Simulation summary

HSE06 run on calomel (mercurous chloride) finished: calculated smallest valence-to-conduction band separation at the same k-point = 3.94 eV
r2SCAN run on CaAc2O3Te [C2/m] finished: magnetic moment per atom = 0.0 μB per atom
r2SCAN run on K2PtSe2 [Immm, No. 71] finished: calculated density = 5.29 g/cm³, energy relative to competing phases = -93 meV atom⁻¹, cohesive energy of the solid = 3.57 eV per atom
r2SCAN+rVV10 run on CrB-type ThPt finished: calculated density = 14.56 g/cm³, energy relative to competing phases = -128 meV atom⁻¹, cohesive energy of the solid = 7.51 eV per atom, DOS(EF) = 0.60 per eV per atom
r2SCAN run on Li2PdH3 [R-3m, No. 166] finished: smallest principal plasma frequency = 0.64 eV, ωp (maximum over directions) = 4.84 eV, rms Fermi velocity = 9.12 10⁵ m/s, product of bulk resistivity and electron mean free path = 28.5 10⁻¹⁶ Ω m², minimum ρλ over the transport axes = 19.2 10⁻¹⁶ Ω m², spin polarization of the current (negative for minority spin) = 0.0 %
r2SCAN run on ScBe4B [P6/mmm, No. 191] finished: calculated density = 2.63 g/cm³, energy relative to competing phases = 161 meV atom⁻¹, cohesive energy of the solid = 4.44 eV per atom, DOS(EF) = 0.15 per eV per atom
r2SCAN run on Rh3InSnTe2 [R-3m, No. 166] finished: E_f = -0.3 eV per atom
r2SCAN run on ZnSiP2 (zinc silicon phosphide) [P-4m2, No. 115] finished: calculated electronic band gap = 1.0 eV; vs expt.: ZnSiP2 (I-42d): band gap = 2.13 eV (77 K, pseudodirect or indirect, weak, E perpendicular to c, possibly defect-related, absorption)
HSE06+D3 run on Rb6OSe2 [Fm-3m] finished: calculated smallest valence-to-conduction band separation at the same k-point = 2.65 eV, calculated density = 4.18 g/cm³, energy relative to competing phases = 25 meV atom⁻¹
anisotropic Eliashberg theory in PBEsol run on MgZn2-type KAu2 finished: superconducting transition temperature from anisotropic Eliashberg theory = 0.0 K
HSE06 run on AgZn4Te4Br [Cm, No. 8] finished: calculated smallest valence-to-conduction band separation at the same k-point = 2.17 eV
r2SCAN+rVV10 run on RbLiCu2Br4 [I222, No. 23] finished: magnetic moment per atom = 0.0 μB per atom
r2SCAN+U run on CuCo3O4 [C2/m, No. 12] finished: volume per atom = 10 Å^3/atom
PBEsol run on GaGe2Sb [R3m, No. 160] finished: mean linear thermal expansion coefficient at 300 K (full QHA, PBEsol) = 7.1 ppm/°C, degree of compensation of positive thermal expansion by NTE modes at T = 300 K, calculated with PBEsol = 16 %
PBEsol run on Li3PdH3 [P4/mmm] finished: magnetic moment per atom = 0.0 μB per atom
r2SCAN run on ThRu4Sb12 [Im-3, No. 204] finished: E_f = -0.4 eV per atom
PBEsol run on Nb3Re [P4/mmm, No. 123] finished: calculated density = 11.66 g/cm³, DOS(EF) = 0.57 per eV per atom
HSE06 run on BaSrO2 [I41/amd, No. 141] finished: calculated smallest valence-to-conduction band separation at the same k-point = 3.79 eV, calculated density = 5.57 g/cm³, energy relative to competing phases = 27 meV atom⁻¹
PBEsol, Reuss's bound at 300 K run on GdFe3B2 [P6/mmm, No. 191] finished: PBEsol Reuss bulk modulus KR at 300 K = 185.7 GPa
r2SCAN run on Mg2CuCd2P3 [Imm2, No. 44] finished: E_f = -0.4 eV per atom
r2SCAN run on Ca2ZnSn3 [P63/mmc, No. 194] finished: hyperbolic bandwidth = 0.00 eV, chroma = 1, color coordinate L* = 81, red–green coordinate a* = 0.00, b* value = 0.00, α_sol (flat surface) = 48 %
r2SCAN+D4 run on PtS [P42/mmc] finished: calculated density = 10.20 g/cm³, energy relative to competing phases = -119 meV atom⁻¹; vs expt.: density = 10.254 g/cm³ (cooperite, X-ray)
r2SCAN run on NaW2O6 [Fm-3m, No. 225] finished: E_f = -2.3 eV per atom
r2SCAN run on B2O3 (boron oxide) [Fdd2, No. 43] finished: maximum thickness-mode coupling k_t² for longitudinal bulk acoustic waves = 0.5 %, largest d33 over all crystal orientations = 2.4 pC/N, highest longitudinal piezoelectric stress constant = 0.20 C/m², largest transverse piezoelectric stress coefficient e31,f of a film clamped in plane = 0.24 C/m², maximum longitudinal piezoelectric voltage coefficient = 61.0 mV m/N, maximum energy harvesting figure of merit e31,f²/ε = 1.6 GPa